First-principles data

WC gives a Ge atom occupying a P lattice site in tetragonal In4NP2Sb (space group P-4m2, no. 115) (on 1 of 8 sublattice sites) an electronic density of states near the Fermi level (within about 0.4 eV) of 0.147 states/eV per atom.
DFT-PBEsol predicts that a Sb atom occupying a Si lattice site in tetragonal yttrium nickel silicide (YNi2Si2) (space group I4/mmm, no. 139) (on 1 of 10 sublattice sites) has an electronic density of states near the Fermi level (within about 0.4 eV) of 0.552 states/eV per atom.
DFT-r2SCAN gives Nb4CoSi (space group P4/mcc) an electronic density of states near the Fermi level (within about 0.4 eV) of 0.818 states/eV per atom.
DFT (LDA) predicts that tetragonal FeTe (space group P4/nmm) has an electronic density of states near the Fermi level (within about 0.4 eV) of 0.628 states/eV per atom, a spin polarisation near the Fermi level of 25.88 % and a largest atomic spin magnetic moment of 2.463 μB. Experimentally, FeTe (P4/nmm) has an ordered moment of 2 μB (for Fe).
DFT-r2SCAN gives S substituting for N (site 2 of 3) in Zr6CN5 (space group P-3m1) (20% S) an electronic density of states near the Fermi level (within about 0.4 eV) of 0.337 states/eV per atom.
SCAN predicts that orthorhombic tantalum tungsten oxide (TaWO4) (space group Cmmm, no. 65) has an electronic density of states near the Fermi level (within about 0.4 eV) of 0.401 states/eV per atom.
DFT-PBEsol predicts that NbMoCN (space group P3m1) has an electronic density of states near the Fermi level (within about 0.4 eV) of 0.356 states/eV per atom.
DFT-PBE predicts that a neutral missing O atom (next to 1 V) in tetragonal vanadium niobium molybdenum oxide (VNbMo2O10) (space group P4mm, no. 99) (supercell size: 28 atoms) (remark: doubtful) has an electronic density of states near the Fermi level (within about 0.4 eV) of 0.307 states/eV per atom and a spin polarisation near the Fermi level of 5.63 %.
revPBE predicts that cubic ZrCo2 intermetallic (space group Fd-3m, no. 227) has an electronic density of states near the Fermi level (within about 0.4 eV) of 1.193 states/eV per atom.
vdW-DF-cx gives tetragonal strontium titanium ruthenium oxide (Sr2TiRuO6) (space group P4/mmm, no. 123) an electronic density of states near the Fermi level (within about 0.4 eV) of 0.377 states/eV per atom.
r²SCAN+rVV10 gives a N atom occupying an O lattice site in trigonal silver lead oxide (Ag5Pb2O6) (space group P-31m, no. 162) (16.7% N doping) (remark: doubtful) an electronic density of states near the Fermi level (within about 0.4 eV) of 0.098 states/eV per atom.
DFT-r2SCAN predicts that Sb substituting for Si in NiSi2 (space group R-3m) (under -2% of biaxial strain in the (111) plane, 25% Sb) has an electronic density of states near the Fermi level (within about 0.4 eV) of 0.353 states/eV per atom.
DFT-PBE predicts that a neutral Na interstitial in tetragonal Na2Zn2AsSb (space group P4mm, no. 99) (supercell size: 24 atoms) has an electronic density of states near the Fermi level (within about 0.4 eV) of 0.131 states/eV per atom.
SCAN predicts that an As atom occupying a Si lattice site (site 2 of 2) in orthorhombic tantalum titanium silicide (TaTi3Si4) (space group Pmmm, no. 47) (25% As doping) has an electronic density of states near the Fermi level (within about 0.4 eV) of 0.498 states/eV per atom.
DFT-PBEsol predicts that Ge substituting for Si in ZrVCoSi2 (space group I-4m2) (25% Ge) has an electronic density of states near the Fermi level (within about 0.4 eV) of 0.849 states/eV per atom, a spin polarisation near the Fermi level of 15.47 %, a total spin moment ms of the cell of 3.801 μB and a largest atomic spin magnetic moment of 0.865 μB.
DFT-PBE gives Se substituting for Bi (next to 3 Ga and 1 In) in InGaBi2 (space group R3m) (25% Se) an electronic density of states near the Fermi level (within about 0.4 eV) of 0.233 states/eV per atom.